Simulation summary

With PET-MAD-S 1.6 (machine-learned potential), we obtain for a neutral Zr vacancy in HfZrAu2Ge4 (P4mm) (32-atom cell, from the pure elements) an E_f of 3.3 eV.
Calculations on neutral Zn on the Cd site (ZnCd) (site 1 of 3) in triclinic Cd3Zn3STe5 (P1) (24-atom cell, μi = μi(pure element)) with GGA-PBEsol yield an E_f of 0.0 eV.
With DFT-LDA, we obtain for neutral H in an interstitial position (H_i) in tetragonal Zr2RuGe2 (P4/mbm) (30-atom cell, μi = μi(pure element)) (remark: doubtful: it includes the strain energy of another functional's geometry) an E_f of -1.1 eV.
With SCAN+rVV10, we obtain for a neutral missing Se atom (VSe) (4-fold site) in triclinic BaBiSe3 (P-1) (30-atom cell, μi = μi(pure element)) (remark: doubtful: it includes the strain energy of another functional's geometry) an E_f of 0.6 eV.
With MS1, we obtain for a neutral missing Nb atom (VNb) in rhombohedral Ta6Nb (R-3) (Ta-rich limit, 35-atom supercell) (remark: doubtful: it includes the strain energy of another functional's geometry) an E_f of 3.3 eV.
Calculations on a neutral In-on-Ga antisite (site 1 of 2) in InGa3Sb4 (Pmm2) (32-atom cell, from the pure elements) with HSE06 hybrid DFT (remark: doubtful: it includes the strain energy of another functional's geometry) yield an E_f of 0.1 eV.
Calculations on a neutral missing Se atom (VSe) (site 1 of 4) in trigonal CdZnSSe (P3m1) (48-atom cell, μi = μi(pure element)) with r2SCAN+D4 yield an E_f of 2.3 eV.
Calculations on a neutral missing Y atom (VY) in tetragonal Mg2YSnN (P4/mmm) (30-atom cell, μi = μi(pure element)) with PET-OMat-S (machine-learned potential) yield an E_f of 3.9 eV.
With r2SCAN meta-GGA, we obtain for a neutral Rb interstitial in Rb2PdAgF6 (I4/mmm) (30-atom cell, from the pure elements) (remark: doubtful: it includes the strain energy of another functional's geometry) an E_f of 0.8 eV.
With MACE-MPA-0 (machine-learned potential), we obtain for a neutral missing As atom (VAs) (site 5 of 8) in monoclinic Ga3Al5As8 (Pm) (64-atom cell, μi = μi(pure element)) an E_f of 3.2 eV.
With GGA-PBEsol, we obtain for neutral Zr on the Hf site (ZrHf) in rhombohedral HfZrCS (R3m) (28-atom cell, μi = μi(pure element)) an E_f of -0.1 eV.
Calculations on neutral Sn on the Te site (SnTe) (site 4 of 5) in trigonal Zr4SnSe5Te5 (P3m1) (45-atom cell, μi = μi(pure element)) with r2SCAN+D3(BJ)-ATM yield an E_f of 2.9 eV.